Computed values

Within r2SCAN meta-GGA, chalcopyrite BeSiN2 (+2% (110) biaxial strain, out-of-plane dimension fixed) is found to have an E(ε) − E(0) of 11.98 meV/atom and an average in-plane stress (σxx + σyy)/2 (tensile > 0) of 11.46 GPa.
Ga5P4Sb [Imm2] (-0.5% biaxial strain in the (100) plane) was studied in DFT (PBEsol), where its E(ε) − E(0) equals 0.567 meV/atom and its average in-plane stress (σxx + σyy)/2 (tensile > 0) equals -0.847 GPa.
ZrSe3 [P2_1/m, monoclinic] ((001) in-plane biaxial strain of +1.5%) was studied in SCAN+rVV10, where its E(ε) − E(0) equals 3.663 meV/atom and its average in-plane stress (σxx + σyy)/2 (tensile > 0) equals 1.745 GPa.
Within Stillinger-Weber (force field), zinc-blende ZnSe [F-43m] (+2.25% shear strain between [110] and [001]) is found to have an E(ε) − E(0) of 1.091 meV/atom and a shear stress τ of 0.683 GPa.
Within BLYP, zinc-blende GaSb [F-43m] (+2.25% shear strain between [110] and [001]) is found to have an E(ε) − E(0) of 1.600 meV/atom and a shear stress τ of 0.701 GPa.
ZrP2O6F2 [P-3m1, trigonal] (+3% (0001) biaxial strain, out-of-plane dimension fixed) was studied in rVV10, where its E(ε) − E(0) equals 16.25 meV/atom and its average in-plane stress (σxx + σyy)/2 (tensile > 0) equals 5.948 GPa.
Within SevenNet-l3i5 (machine-learned potential), CdSiP2 [I-42d] (+2% biaxial strain in the (100) plane, other dimensions held) is found to have an E(ε) − E(0) of 7.923 meV/atom and an average in-plane stress (σxx + σyy)/2 (tensile > 0) of 2.788 GPa.
CoW [Pmma, orthorhombic] ((001) in-plane biaxial strain of -0.75%) was studied in PET-MAD-S 1.6 (machine-learned potential), where its E(ε) − E(0) equals 2.317 meV/atom and its average in-plane stress (σxx + σyy)/2 (tensile > 0) equals -3.865 GPa.
Ir2CoScB2 [Cccm, orthorhombic] ((010) in-plane biaxial strain of -2%) was studied in HSE06 hybrid DFT, where its E(ε) − E(0) equals 14.53 meV/atom and its average in-plane stress (σxx + σyy)/2 (tensile > 0) equals -9.976 GPa.
Ta2O5 [C2/m, monoclinic] ((100) in-plane biaxial strain of -2%) was studied in SevenNet-0 (machine-learned potential) (remark: doubtful: it relaxed to a cell whose proportions differ from the given one's by over 8%), where its E(ε) − E(0) equals 5.220 meV/atom and its average in-plane stress (σxx + σyy)/2 (tensile > 0) equals -2.239 GPa.
Within DFT (PBEsol), Cu2CdHfSe2Te2 [Fmm2] (-0.5% biaxial strain in the (001) plane) is found to have an E(ε) − E(0) of 0.225 meV/atom and an average in-plane stress (σxx + σyy)/2 (tensile > 0) of -0.275 GPa.
Within r2SCAN meta-GGA, CsHF [C2/m, monoclinic] (uniaxial [100] strain of +1.5%) (remark: doubtful) is found to have an E(ε) − E(0) of 0.626 meV/atom and an applied uniaxial stress (σ > 0 for tension) of 0.548 GPa.
2H-WSe2 [P6_3/mmc, hexagonal] (uniaxial [11-20] strain of +0.5%) was studied in MACE-MPA-0+D3(BJ) (machine-learned potential), where its E(ε) − E(0) equals 0.294 meV/atom and its applied uniaxial stress (σ > 0 for tension) equals 0.906 GPa.
Within DFT (PBEsol), antiferrodistortive TiSrO3 (+2.4% shear, axes [110] and [001]) is found to have an E(ε) − E(0) of 2.036 meV/atom and a shear stress τ of 2.451 GPa.
moganite (SiO2) [C2/c, monoclinic] ((010) in-plane biaxial strain of +1.5%) was studied in r2SCAN meta-GGA, where its E(ε) − E(0) equals 1.565 meV/atom and its average in-plane stress (σxx + σyy)/2 (tensile > 0) equals 1.285 GPa.
half-Heusler RuNbSb [F-43m, cubic] ((001) in-plane biaxial strain of -3.6%) was studied in r2SCAN meta-GGA, where its E(ε) − E(0) equals 48.88 meV/atom and its average in-plane stress (σxx + σyy)/2 (tensile > 0) equals -11.26 GPa.
WSSe [R3m] (+0.5% biaxial strain in the (0001) plane) was studied in r²SCAN+D3(BJ), where its E(ε) − E(0) equals 0.759 meV/atom and its average in-plane stress (σxx + σyy)/2 (tensile > 0) equals 1.339 GPa.
Within r2SCAN meta-GGA, cristobalite-type PNO [I2_12_12_1, orthorhombic] (uniaxial [100] strain of -1.6%) is found to have an E(ε) − E(0) of 1.044 meV/atom and an applied uniaxial stress (σ > 0 for tension) of -1.665 GPa.
Within optB88-vdW, SnScSbTe4 [R3m, rhombohedral] (uniaxial [0001] strain of -2%) is found to have an E(ε) − E(0) of 1.754 meV/atom and an applied uniaxial stress (σ > 0 for tension) of -0.840 GPa.
Within r2SCAN meta-GGA, Ga4HgSb4Te [R3m, rhombohedral] (uniaxial [11-20] strain of +2%) is found to have an E(ε) − E(0) of 2.677 meV/atom and an applied uniaxial stress (σ > 0 for tension) of 1.406 GPa.
Ge3Si11 [R3m, rhombohedral] (uniaxial [1-100] strain of +0.8%) was studied in PET-OMat-S (machine-learned potential), where its E(ε) − E(0) equals 0.600 meV/atom and its applied uniaxial stress (σ > 0 for tension) equals 1.161 GPa.
Pd2Ti [I4/mmm, tetragonal] (uniaxially strained by +3% along [100], zero transverse strain) was studied in EAM (force field), where its E(ε) − E(0) equals 7.003 meV/atom and its applied uniaxial stress (σ > 0 for tension) equals 4.536 GPa.
Within r²SCAN+D3(BJ), In2Sb2S3Se3 [R3m, rhombohedral] (+2% (0001) biaxial strain, out-of-plane dimension fixed) is found to have an E(ε) − E(0) of 7.929 meV/atom and an average in-plane stress (σxx + σyy)/2 (tensile > 0) of 2.455 GPa.
Within r2SCAN meta-GGA, ZnTlAlSe3Te [P1] (-1.5% biaxial strain in the (001) plane, other dimensions held) is found to have an E(ε) − E(0) of 3.574 meV/atom and an average in-plane stress (σxx + σyy)/2 (tensile > 0) of -1.419 GPa.